First-principles data

compound & symmetry & system & theory & remark & result \\
\hline
Ru(CO)* on Ru(10$\bar{1}$5) & - & - & rev-vdW-DF2 & this method missed its lab check & formation energy referenced to solid Ru and gas-phase CH$_4$, H$_2$O and H$_2$ 1.06 eV \\
initially clean GaAs(110) with 0.7 adsorbed HF molecules per nm² & - & 1.35 nm² slab cell & HSE06//r2SCAN+rVV10 & r2SCAN+rVV10 missed its lab check on level shifts & valence band edge of the top half of the slab, referenced to the vacuum level -5.55 eV; lowest unoccupied state in the upper half of the slab, referenced to the vacuum level -4.07 eV \\
beta-Ga$_2$O$_3$ & C2/m, #12 & N at an interstitial site, spin state with total moment 1 μB for defect charge +4 and 0 μB for defect charge +3 & HSE06 & the same atoms are lower as another defect & transition level (+4/+3) above E$_v$ 0.45 eV; transition level (+4/+3) below E$_c$ 3.76 eV \\
α-Al$_2$O$_3$ & R$\bar{3}$c, #167 & Ge dopant on an Al site, defect charge +1, conc. 1E20 cm-3, w/o free-carrier scattering, directional avg. & r2SCAN + T-matrix and Boltzmann transport & this method missed its lab check on dopants that give free carriers; the defect's scattering is probably a little low & k$_L$ (T = 200 K) 60.6 W/(m·K); k$_L$ (T = 400 K) 24.5 W/(m·K); k$_L$ (T = 600 K) 16.1 W/(m·K) \\
Cl_O defect in a-In-Ga-Zn-O with a cation ratio of In:Ga:Zn = 3:1:1 & - & - & HSE06 (relaxed in HSE06) & a learned potential made the glass; not checked against measurements & standard deviation across sites of the reaction energy ΔE for V_O (q = 0) + ½Cl$_2$ → filled vacancy (q = +1) at E$_F$ = E$_{CBM}$ 0.61 eV; standard deviation across sites of the reaction energy ΔE for V_O (q = +2) + ½Cl$_2$ → filled vacancy (q = +1) at E$_F$ = E$_{CBM}$ 0.57 eV \\
the gas-phase reaction CrO2I2 → CrO2I + I & - & - & PBE0-D3(BJ) & - & bond dissociation enthalpy (BDE) at 298 K 169.2 kJ mol⁻¹; reaction entropy change at 298 K, 1 bar 147 J/(mol K) \\
zinc-blende InP & - & Ti dopant on an In site, defects of charge +1 at 1 × 10²⁰ cm⁻³, no scattering by free electrons or holes & r2SCAN + T-matrix and Boltzmann transport & this method missed its lab check on dopants that give free carriers; the defect's scattering is probably a little low & k$_L$ (T = 200 K) 38.6 W/(m·K); k$_L$ (T = 400 K) 22.3 W/(m·K); k$_L$ (T = 600 K) 15.5 W/(m·K) \\
Si & Fd$\bar{3}$m, #227 & ordered alloy with boron at a site fraction x = 1/32 on the silicon sublattice, Si$_{31}$B (I$\bar{4}$3m), uncharged cell, pure shear stress on (111) along [11$\bar{2}$], other stresses zero & r²SCAN & - & strain energy at 1.4% shear strain 0.6 meV/atom; strain energy at 3.5% shear strain 3.9 meV/atom; strain energy at 7% shear strain 15.8 meV/atom; strain energy at 10.5% shear strain 35.0 meV/atom; strain energy at 14% shear strain 61.0 meV/atom; strain energy at 17.5% shear strain 92.8 meV/atom \\
monoclinic HfO$_2$ & P2$_1$/c, #14 & defect pair of a F dopant on an O site and an O vacancy defect, 3-fold Hf-coordinated O site (mean distance 2.08 Å) and 3-fold Hf-coordinated O site (mean distance 2.08 Å), total magnetic moment 0 μB for q = +3 and 1 μB for q = +2 & HISS & the pair isn't bound at some charges; the host also self-traps holes; such values missed their lab check & E$_{em}$ for hole capture at q = +2 (vertical, if radiative) 2.69 eV; Franck-Condon photoionization energy for hole release from charge +3 5.49 eV \\
polar orthorhombic (Pca21) HfO$_2$ with Mg on 3.12% of the cation sites and compensating vacancies on 1.56% of the O sites & - & (001) epitaxial film, +3% biaxial strain, alloy modeled by one Hf$_{31}$MgO$_{63}$ SQS & LDA & not checked against measurements & one third of the trace of the static dielectric tensor at fixed strain 24.3; κ along the surface normal of the film (static, fixed strain) 24.1; ⟨ε$_∞$⟩ 5.06; static dielectric constant along the long a axis at fixed strain 20.7; static dielectric constant along b at fixed strain 28.1; low-frequency dielectric constant along [001], the polar axis, at constant strain 24.1 \\
wurtzite-type ZnO(10$\bar{1}$0), clean surface & - & ligand transfer O* + Hacnac → O-H* + acnac* (acnac = 4-iminopent-2-en-2-olate), which hands acnac to a top Zn atom (originally bonded to 3 O), 1.34 nm² slab cell & RPBE//r2SCAN+rVV10 & not checked against measurements & reaction barrier with respect to the adsorbed reactant 0.35 eV; apparent activation barrier relative to the separated reactants -0.09 eV; transition-state energy relative to the final state, E$_{TS}$ − E$_{FS}$ 0.07 eV \\
unimolecular dissociation pathway C$_3$F$_3$⁻ → CF⁻ + CF$_2$C in vacuum & - & parent molecule: trifluoropropargyl radical & ωB97M-V//ωB97X-D3(BJ) & not checked against measurements & dissociation energy at 0 K 6.88 eV \\
Mn_4 on clean AlN(10$\bar{1}$0) & - & adsorption only, no surface reaction & rev-vdW-DF2 & the same calculation in r2SCAN+rVV10 missed its lab check; its magnetic state differs between methods; the flat form isn't level & energy of the heaped or upright form less the flat-lying form 0.59 eV \\
surface reaction MoO$_2$(NH)(ads) → MoO$_2$N(ads) + H(ads) on the Mo/N-terminated (001) plane of β-Mo$_2$N & - & - & optB88-vdW//rev-vdW-DF2 & the same calculation in rev-vdW-DF2 missed its lab check & forward activation barrier from the adsorbed reactant 1.29 eV \\
PtF$_5$* → PtF$_4$* + F* step on the Si-terminated PtSi(011) slab (axes b < a < c) & - & - & optB88-vdW//rev-vdW-DF2 & this method puts whole depositions too far uphill & energy change of the surface reaction, each species adsorbed on its own -3.01 eV \\
dissociative ionization of gaseous GeCl by electron impact to form Ge⁺ + Cl + 2 e⁻ & - & - & B2GP-PLYP-D3(BJ)//ωB97X-D3(BJ) & not checked against measurements & thermochemical reaction threshold ΔE(0 K) 11.75 eV \\
first transition state in the aqueous cleavage of the Si-H bond of Si(AsH2)(SiH3)(OH)-H (a cluster model of silicon with arsenic) by HF & - & 3 further explicit waters, etchant at 1 mol/L, associative path; at this point: Si-F forms and H transfer & ωB97M-V/SMD//B3LYP-D4 & - & Wiberg bond order between the central Si and the leaving H 0.89; IAO-derived charge of the silicon center 0.88 e; IAO partial charge of the leaving hydrogen atom -0.17 e; bond order (Wiberg) of the nascent Si–F bond 0.19 \\
4H-SiC & - & defect pair of a Cl dopant on a C site and H at an interstitial site, 4H polytype, charge +1, spin 1/2, on the quasi-cubic site of C, about C1 symmetry, nucleus: Cl with 4 Si at 2.21 to 2.51 Å, part of the defect, 2.51 Å from the atom with the most spin & HSE06 & the isotropic part lacks core polarization; in a test radical the isotropic part was over 25% off the all-electron value & smallest-magnitude principal value of the ³⁵Cl hyperfine tensor 72.3 MHz; intermediate-magnitude principal value of the ³⁵Cl hyperfine tensor 73.7 MHz; ³⁵Cl principal hyperfine coupling constant of largest magnitude 79.1 MHz \\
AlAs & F$\bar{4}$3m, #216 & anti-phase boundary on the (110) plane, offset in-plane from the ideal structure, free-electron density n$_e$ = 10×10²⁰/cm³ & PBEsol on r2SCAN geometries & not checked against measurements & fault energy per unit area 830 mJ/m² \\
LaRh$_3$Si$_2$ & P6/mmm, #191 & - & LAK & not checked against measurements; the lattice has imaginary phonons at 295 K in one or more functionals & total Fermi surface area, summed over both spins 16.9 Å⁻²; average Fermi velocity 8.35 ×10⁵ m/s; DOS at E$_F$ 0.225 states/(eV atom) \\
amorphous carbon-doped silicon oxide (SiCOH) with a methyl/Si molar ratio of one third (represented by Si$_{30}$C$_{10}$O$_{55}$H$_{30}$) & - & reaction Si-O + H2 → Si-H + H-O of one molecule with one Si-O bond, one site chosen for a low-lying TS, d(Si–O) = 1.62 Å, ∠Si–O–Si = 122°, 4 O on the attacked Si, 2 Si on the leaving O & rev-vdW-DF2 on r2SCAN+rVV10 geometries & not checked against measurements; the glass is a bond-switching model & relative energy ΔE of the reactant complex (free gas + empty glass = 0) -0.11 eV \\
gas-phase reaction BH2(iPr) → BH3 + propene & - & - & ωB97M(2)//PBE0-D3(BJ) & not checked against measurements & enthalpy of reaction at 298 K 126.0 kJ mol⁻¹ \\
reaction H2* → 2 H* on Si-terminated tetragonal MoSi2(112) precovered with 14.5 O per nm² & - & slab cell with a surface area of 1.24 nm² & harmonic transition-state theory on optB88-vdW//rev-vdW-DF2 & the same calculation in rev-vdW-DF2 missed its lab check on clean surfaces' barriers; the surface itself rearranges; the layer has a lower arrangement that the search missed; may include a further rebuilding of the surface & log10 of the rate constant of the forward reaction in s⁻¹ at 200 °C 0.6; log10 of the rate constant of the forward reaction in s⁻¹ at 300 °C 2.4; log10 of the rate constant of the forward reaction in s⁻¹ at 400 °C 3.6; base-10 logarithm of the per-site reverse rate constant in s⁻¹ at 300 °C and unit coverages -5.3 \\
a-GaZnO (Ga:Zn = 1:2) & - & Ga atom (bonded to 4 O; 3.35 Å from the defect) at interstitial H (charge -1; as a hydroxyl; nearest metals Ga at 2.4 Å, Zn at 2.5 Å, Zn at 2.5 Å, Zn at 2.6 Å and Zn at 3.0 Å) & HSE06 on r2SCAN geometries & such values missed their lab check; a learned potential made the glass; it may ionize in a larger cell; metals trap two of the electrons, and in HSE06 such forms are almost never as stable as charge +1; the sign means little, as η is near 1 & ⁷¹Ga quadrupole coupling C_Q (eQV_zz/h) -12.4 MHz \\
methylated amorphous SiO$_2$ with 2.8 × 10¹⁴ Si-CH$_3$/cm² and 1.4 × 10¹⁴ OH/cm² (SiOCH model) & - & trimethylaluminium adsorbed, in-plane cell area 1.45 nm² & HSE06-D3(BJ)//r2SCAN+rVV10 & not checked against measurements; one patch of a glass that a learned potential made; the slab may have a lower form & molecular E$_{ads}$, negative for exothermic adsorption -1.03 eV \\
Mo(CO)5 adsorbate on Mo3Si(110), Si-terminated & - & - & rev-vdW-DF2 & a bond is so stretched that an adsorbate may be little more than its pieces & maximum C–O bond distance in the adsorbate 1.28 Å \\
BN & F-43m & Na on B's site, charge +1, 3 unpaired electrons & HSE06 (partly with r2SCAN force constants) + T-matrix & not checked against measurements; the defect's scattering is probably a little low; a weak resonance can come from the cell's size; leaves out scattering by the defect's spin or reorientation; from a small supercell, whose images affect the defect strongly & resonance frequency for phonon scattering 4.9 THz \\
hydrogenated amorphous SiC with 42 atomic percent hydrogen (simulated as Si$_{40}$C$_{44}$H$_{60}$) & - & reaction Si-Si + HCl → Si-Cl + H-Si of one molecule with one Si-Si bond, at one 2.39 Å bond picked as typical, with the attacked Si bonded to 2 C and 2 Si, and the leaving Si to 1 H, 2 C and 1 Si at angles of 98°, 116° and 116° to the bond & r2SCAN+rVV10 & barely checked against measurements; the glass is a bond-switching model; probably about 0.2 eV too low, to judge by coupled cluster on molecules & transition state energy E$_{TS}$ (referenced to the free gas and pristine glass) 1.24 eV; energy barrier relative to the most stable pre-reaction complex at the bond 1.05 eV \\
AlH(CH$_3$)Cl adsorbed on the (110) facet of Al$_3$Ta with Al as the terminating layer & - & - & detailed balance with unit sticking on r2SCAN+rVV10//rev-vdW-DF2 & the same calculation in rev-vdW-DF2 missed its lab check on binding energies & log10 k$_{des}$(200 °C) in s⁻¹ -5.2; log10 k$_{des}$(300 °C) in s⁻¹ -1.2; log10 k$_{des}$(400 °C) in s⁻¹ 1.5 \\
wurtzite Al$_{0.75}$Sc$_{0.25}$N with 8.33% Mg and 8.33% Hf on the cation sublattice & - & σ = 0, single SQS configuration, Al$_{28}$Sc$_{12}$Hf$_4$Mg$_4$N$_{48}$ & r2SCAN+rVV10 & - & mean BEC of Mg perpendicular to c 1.89 e; mean Born effective charge of magnesium parallel to the c axis 2.03 e; mean BEC of N perpendicular to c -2.74 e; mean Born effective charge of nitrogen parallel to the c axis -2.95 e \\
bare m-ZrO$_2$($\bar{1}$11) surface & - & C atom (in C6H18N3Zr; bonded to 3 H and N; C-N 1.46 Å) of reacted Zr(NMe2)4 (split into C6H18N3Zr (on O and Zr) and C2H6N (on Zr)), adsorbate coverage of 0.75 per nm² & r2SCAN on r2SCAN+rVV10 geometries & other products may be lower & ground-state QTAIM charge of C 0.29 e; QTAIM charge of C in the presence of the core hole, including the hole's charge -0.80 e; Bader electrons gained by the adsorbate upon core-hole creation (overestimates the charge transfer) 0.20 \\
isolated neutral P–Ti diatomic system & - & pair energy minus the sum of the isolated-atom energies, lowest state found & scalar-relativistic PBE0 & not checked against measurements & V(r = 1.6 Å) 2.072 eV; V(r = 1.8 Å) -1.516 eV; V(r = 2 Å) -2.572 eV \\